O-site N near the a-SiO2/a-InGaZnO4 interface, 1.3 Å into the amorphous InGaZnO4 from interface 1 / HSE06 (remark: one site in one model; the glass itself may hold the carrier; includes a wider rearrangement of the stack; an unsure charge correction; its depth differs with its charge; this method missed its lab check) / +3/+2 CTL referenced to the VBM of amorphous InGaZnO4 1.97 eV / +3/0 CTL referenced to the VBM of amorphous InGaZnO4 2.01 eV / +2/0 CTL referenced to the VBM of amorphous InGaZnO4 2.03 eV